First-principles data

Cs3(B12Cl12)I [R-3m] by DFT (r2SCAN) -> electrons per atom (filled shells, Cs 5p) 6.0, band centre from the valence band top (filled shells, Cs 5p) -7.83 eV, electrons per atom (filled shells, B 2p) 2.3, electrons per atom (filled shells, I 5p) 5.8, band centre from the valence band top (filled shells, I 5p) -0.13 eV, electrons per atom (filled shells, Cl 3p) 5.3
KRhO₂ [R3̄m] by DFT (r2SCAN) -> electrons per atom (filled shells, K 3p) 5.9, band centre from the valence band top (filled shells, K 3p) -14.02 eV, electrons per atom (filled shells, Rh 4d) 7.3, band centre from the valence band top (filled shells, Rh 4d) -2.33 eV, electrons per atom (filled shells, O 2p) 4.9, band centre from the valence band top (filled shells, O 2p) -4.20 eV